Simulation summary

Task: estimate the HSE result for SrMg₂Zn₂ [I4/mmm].
Answer: density of states within about 0.2 eV of the Fermi energy 0.496 states/eV per atom